DFT results

At the PBEsol level, AlGaPSb (Pmm2, orthorhombic) (at the lattice parameters of GaAlAsSb) (remark: doubtful: the gap is so narrow that the bands may be crossed or inverted) shows a computed band-gap energy of 0.14 eV.

According to WC, WMoP2Br2 (P-6m2) has a density of states within about 0.2 eV of the Fermi energy of 0.903 states/eV per atom.

According to r2SCAN, Zr₂MnLiF₁₁ (C2/m, monoclinic) has a maximum atom-resolved spin moment of 4.640 μB.

According to PBEsol, As₄O₄SeTe (C2/m, monoclinic) has a computed band-gap energy of 0.00 eV.

According to PET-OMat-S (machine-learned potential), TaWGe2Si2 (C2) has a formation energy per atom of -0.16 eV atom⁻¹.

At the HSE06@PBE level, orthorhombic ZnSiN2 (Pna21) (+1.5% uniaxial strain along [100]) shows a computed band-gap energy of 4.86 eV.

According to LDA, an atomically thin sheet of ReNbS₄ has an ionization potential (IP) of 5.97 eV.

At the LDA level, Hf3GeO8 (P-43m) shows a formation energy per atom of -3.44 eV atom⁻¹.